First-principles data

HSE06 run on MnK2I2Cl4 (No. 139) (remark: doubtful: the cell and its end members may not have kept one structure) finished: alloy formation enthalpy from the Fm-3m parent compounds K2MnCl6 and K2MnI6 = 14.81 meV atom⁻¹